DFT results

formula	space group	system	functional	ΔHf [eV per atom]	lab value
SnSi2O5	No. 128	-	r²SCAN+rVV10	-2.60	-
SrGa2TiO6 (strontium gallium titanium oxide)	No. 160	non-spin-polarized	r2SCAN	-2.72	-
Hf2CuSi3 (hafnium copper silicide)	No. 115	-	r2SCAN	-0.40	-
Ga4Al2Te3S3	No. 8	-	r²SCAN+rVV10	-0.60	-
CaMn5Al7 intermetallic	No. 44	-	r2SCAN	-0.25	-
HfSnMoTe6	P1	-	r²SCAN+rVV10	-0.44	-
Cu3Zn3In intermetallic	No. 47	-	r2SCAN	-0.08	-
Sc5Ir2Bi intermetallic	No. 140	-	r2SCAN	-0.82	-
Sc2Ti3Sb2S12	No. 12	-	HSE06+D3	-1.30	-
Y2CrC2	Pnma	-	r2SCAN	-0.36	-
Fe11O16	Cmc21	-	r²SCAN+U	-1.66	-
BaSc2Sn3 intermetallic	No. 2	-	r2SCAN	-0.68	-
CdFe2SnO6	Pbcm	-	r²SCAN+U	-1.69	-
Mg4Co8Si16O39ClF9	No. 1	-	r²SCAN+U+rVV10	-2.79	-
CsRb2TlAt4	No. 166	-	r²SCAN+rVV10	-1.29	-
V2RuSi6	C2	-	r2SCAN	-0.45	-
BeBiP	Pbcm	-	r²SCAN+rVV10	-0.13	-
BaPoO3	No. 74	-	r2SCAN	-1.96	-
CdInSiO4F	No. 19	non-spin-polarized	r2SCAN	-2.26	-
BaB5O7N	No. 4	-	r2SCAN	-2.56	-
ScP3N6	No. 2	non-spin-polarized	r²SCAN+rVV10	-0.93	-
BiHg3Se4I	No. 186	-	r2SCAN	-0.31	-
SrMnO2 (strontium manganese oxide)	No. 186	-	r2SCAN	-2.32	-
bismuth(III) selenide (Bi2Se3)	No. 227	-	r²SCAN+rVV10	-0.14	Bi2Se3 (R-3m): formation enthalpy -140.2 kJ/mol, or -0.2906 eV/atom (298 K)